Calculated properties

GGA-PBEsol predicts that a perovskite SrTiO3 supercell of 8 formula units with 2 Ti replaced by Sc and 1 O removed (lowest-energy config. found, stress = 0, SG P1, pseudocubic a ≤ b ≤ c, single domain, 0 K, const. strain) (remark: the same calculation in r2SCAN+rVV10 missed its lab check; a very soft mode makes the permittivity uncertain along one axis; the cell is polar, so this may be a frozen ferroelectric's response; omits the quantum motion that keeps real SrTiO3 non-polar) has a ⟨ε_s⟩ of 121, an a-axis static dielectric constant of 140, a static ε_r along b of 156 and a c-axis static dielectric constant of 68.7.

GGA-PBEsol gives the perovskite compound CaTiO3 ((001) film at +2% biaxial strain, space group Pmn21, pseudocubic axes a ≤ b, single domain at 0 K and fixed strain) (remark: the same calculation in r2SCAN+rVV10 missed its lab check; the cell is polar, so this may be a frozen ferroelectric's response; r2SCAN+rVV10 overestimates undoped CaTiO3's permittivity) a ⟨ε_s⟩ of 68.3, a static dielectric constant ε_s normal to the film plane of 82.4, an a-axis static dielectric constant of 61.2, a static ε_r along b of 61.2 and a c-axis static dielectric constant of 82.4.

GGA-PBEsol gives anatase TiO2 with 7 Ti replaced by Ge in a supercell of 8 formula units (single SQS, relaxed to zero stress, space group P-42m, ideal anatase axes with a ≤ b, single domain at 0 K and constant strain) (remark: the same calculation in r2SCAN+rVV10 missed its lab check) a ⟨ε_s⟩ of 13.1, an a-axis static dielectric constant of 14.9, a static ε_r along b of 14.9 and a c-axis static dielectric constant of 9.57.

LDA predicts that P42/nmc-phase Hf0.5Zr0.5O2 whose cation sites are 3.12% Mg and whose O sites are 1.56% vacant, the vacancies compensating the dopant (on a (111) polar-phase template at 0% epitaxial strain, in its own energetically favored orientation, one Zr16Hf15MgO63 quasirandom configuration) (remark: the same calculation in r2SCAN+rVV10 missed its lab check) has an average clamped static dielectric constant of 45.6, a clamped out-of-plane static dielectric constant, with the fourfold axis tilted about 55° from the normal of 44.9, a minimum principal static dielectric constant (clamped, constant strain) of 20.2, an intermediate principal component of the static permittivity tensor (clamped) of 56.6 and a maximum principal value of the clamped static dielectric tensor (constant strain) of 60.2.

GGA-PBEsol predicts that Mn-doped m-ZrO2 (P21/c), 3.12 cat% Mn, with 1.56% compensating O vacancies (fully relaxed, single Zr31MnO63 SQS) has an average clamped static dielectric constant of 20.4, a minimum principal static dielectric constant (clamped, constant strain) of 17.1, an intermediate principal component of the static permittivity tensor (clamped) of 21.3 and a maximum principal value of the clamped static dielectric tensor (constant strain) of 22.8.

r²SCAN predicts that polar orthorhombic (Pca21) Hf0.5Zr0.5O2 with Lu on 6.25% of the cation sites and compensating vacancies on 1.56% of the O sites ((001) film at +2% biaxial strain, one quasi-random Hf15Zr15Lu2O63 cell) (remark: not checked against measurements) has an average clamped static dielectric constant of 25.8, a film k value (static, out-of-plane, fixed strain) of 27.0, an average high-frequency dielectric constant ε_∞ of 4.78, a κ along the long axis a (static, fixed strain) of 21.3, a constant-strain static dielectric constant, b-axis component of 29.2 and a low-frequency dielectric constant along [001], the polar axis, at constant strain of 27.0.

HSE predicts that ZrO2 in the tetragonal P42/nmc phase with 12.5% aluminum and 6.25% molybdenum substitution on the cation sublattice (fully relaxed, single Zr26Al4Mo2O64 SQS) (remark: the same calculation in r2SCAN+rVV10 missed its lab check; the tetragonal cell is distorted, and is tetragonal only on average) has an average clamped static dielectric constant of 29.4, a minimum principal static dielectric constant (clamped, constant strain) of 18.9, an intermediate principal component of the static permittivity tensor (clamped) of 30.6 and a maximum principal value of the clamped static dielectric tensor (constant strain) of 38.8.

LDA gives HfO2 (Pca2₁) doped with Ti at 6.25% of the cation sublattice (fully relaxed, single Hf30Ti2O64 SQS) an average clamped static dielectric constant of 22.8, a κ along the long axis a (static, fixed strain) of 20.5, a constant-strain static dielectric constant, b-axis component of 25.6 and a low-frequency dielectric constant along [001], the polar axis, at constant strain of 22.4.